First-principles data

freestanding (111)-oriented HfO₂ thin film 5 cation layers thick, cut from the ferroelectric orthorhombic Pca2_1 phase, polar axis ∥ c, surface O-to-Cl exchange (2 Cl per O) at a coverage of 1 exchanged O per 45 Å² on each face; r2SCAN+rVV10 (remark: not checked against measurements; includes the effect of the field from its faces' net charge); excess normal force per unit width per face along the 7.11 Å cell edge (positive in tension): 0.78 N/m; excess stress per surface transverse to the 7.11 Å cell edge (positive values tensile): 2.25 N/m; absolute excess shear stress per surface along the 7.11 Å lattice vector: 0.08 N/m